At the HSE06 level, Rb2Al2BiAsH2 in Pm ((1+1) SL) shows an energy of formation of -0.41 eV/atom. At the HSE06 level, SrY2Se2S2 in P2/m (1 + 1 superlattice) shows an energy of formation of -2.26 eV/atom. According to MACE-MPA-0 (machine-learned potential), Cu3AsSe2S2 in Cmm2 ((1+1) SL) has an energy of formation of -0.17 eV/atom. According to AM05, SrCaAgMg in Pm ((1+1) SL) (remark: doubtful: it includes the strain energy of another functional's geometry) has an energy of formation of -0.11 eV/atom. At the PET-OMat-S (machine-learned potential) level, MnFeW2P4 in P-3m1 (1 + 1 superlattice) shows an energy of formation of -0.47 eV/atom. At the PBEsol level, A15 W3Si shows an energy of formation of -0.11 eV/atom. According to MACE-MPA-0+D3(BJ) (machine-learned potential), CsRbAg2Cd2Se4 in P-4m2 (1 + 1 superlattice) has an energy of formation of -0.69 eV/atom. At the PBEsol level, PtZnO2 in R-3m shows an energy of formation of -0.84 eV/atom. According to TM, Sc3Zr in P21/m (remark: doubtful: it includes the strain energy of another functional's geometry) has an energy of formation of 0.00 eV/atom. At the vdW-DF-C09 level, HfZr2N in Cmc2_1 (remark: doubtful: it includes the strain energy of another functional's geometry) shows an energy of formation of -1.16 eV/atom. According to LDA, Sr2Mg4CuAu in Amm2 ((1+1) SL) (remark: doubtful: it includes the strain energy of another functional's geometry) has an energy of formation of -0.29 eV/atom. At the PBEsol level, HfZrCSi in Pm shows an energy of formation of -0.84 eV/atom. According to PBEsol, YLuTa2N4 in P-3m1 (1 + 1 superlattice) has an energy of formation of -1.69 eV/atom. At the SG4 level, CdPbP2 in I-42d shows an energy of formation of 0.17 eV/atom. According to HSE06, Y2Si3Ge3 in Amm2 ((1+1) SL) has an energy of formation of -0.41 eV/atom. As measured, Y2O3 (cubic, Ia-3) has a formation enthalpy of -3.95 eV/atom (298 K). According to LDA, hexagonal Y2O3 in P-3m1 (remark: doubtful: it includes the strain energy of another functional's geometry) has an energy of formation of -3.91 eV/atom. At the r²SCAN level, Y4PdPtAl2 in Pmm2 ((2+2) SL) shows an energy of formation of -0.80 eV/atom. At the LDA level, CrFe2Ru in I-4m2 (remark: doubtful: it includes the strain energy of another functional's geometry) shows an energy of formation of 0.04 eV/atom. According to PBEsol, TbYCuInC in Pmmm ((1+1) SL) has an energy of formation of -0.27 eV/atom. At the MS-PBEl level, BaSrHgSn in P4/mmm ((2+2) SL) (remark: doubtful: it includes the strain energy of another functional's geometry) shows an energy of formation of -0.63 eV/atom. At the r²SCAN+rVV10 level, Cu3Ni3C2 in R32 ((1+1) SL) (remark: doubtful: it includes the strain energy of another functional's geometry) shows an energy of formation of 0.28 eV/atom. According to TPSS, Ti3Nb3Si2 in Pmm2 ((1+1) SL) has an energy of formation of -0.37 eV/atom. According to PET-MAD-S 1.6 (machine-learned potential), In2Se in R-3m has an energy of formation of -0.38 eV/atom. At the HSE06 level, Co4LiGaGe2 in P4/mmm ((1+1) SL) (remark: doubtful: it includes the strain energy of another functional's geometry) shows an energy of formation of -0.01 eV/atom.